According to WC, Au4B (space group R-3m) has a density of states within about 0.2 eV of the Fermi level of 0.335 states/eV per atom.
According to TM, Ta2Ir5RuSi4 (space group I4/mmm) has a calculated band gap of 0.00 eV.
At the r²SCAN+D3(BJ) level, C14H4Br10 (space group P-1) (at 2 GPa) shows a calculated band gap of 2.59 eV.
At the HSE12s level, LaTaO4 (space group I41/a) (20 GPa) shows a calculated smallest direct gap of 6.464 eV.
At the PBEsol level, RbLiPtF6 (space group P312) shows an elastic constant C33 of 42.98 GPa, an elastic constant C44 of 13.28 GPa, a Poisson's ratio (Hill average) of 0.311, a longitudinal speed of sound in a polycrystal of 3.046 km/s, a transverse speed of sound in a polycrystal of 1.596 km/s and an elastic Debye temperature of 208.5 K.
According to optB88-vdW, CdPb3Se4 (space group I-42m) (remark: without LO-TO splitting) has a highest zone-center phonon of 152 cm⁻¹.
According to PBEsol+DMFT, CoNi3GeSi3 (space group R3) has a largest lasting moment of a d shell in the paramagnet of 0.076 μB, a largest instantaneous moment of a d shell of 1.328 μB and a mass enhancement of the quasiparticles of 1.159.
According to HSE06, SnSi4C5 (space group P3m1) has a calculated band gap of 1.54 eV.